First-principles data

| Crystal | Space group | Functional | Remark | Calculated band gap [eV] |
|---|---|---|---|---|
| CrAsO4 | Pnma | r2SCAN+rVV10 | - | 2.44 |
| NdBi2AuO4 | P4/mmm | HSE06 | 4f levels left out | 1.16 |
| PrRhIn2 | Cmcm | r2SCAN | 4f levels left out | 0.00 |
| GeAs2Te4 | R-3m | HSE06 | - | 0.45 |
| Mg3Ga2Se6 | C2 | r2SCAN+rVV10 | - | 2.34 |
| Sc2Co3Si | P63/mmc | r2SCAN | - | 0.00 |
| Ba7ZrTa8O16N8 | Pm | HSE06 | - | 0.00 |
| MgAg3In3 | R-3m | r2SCAN | - | 0.00 |
| Pb4SnTeS4 | R3m | HSE06+D3 | - | 0.50 |
| BaSrCaWO6 | I-4 | HSE06 | - | 4.56 |
| Y3In | P63/mmc | r2SCAN | - | 0.00 |
| NdCr2Si2C | P4/mmm | r2SCAN | 4f levels left out | 0.00 |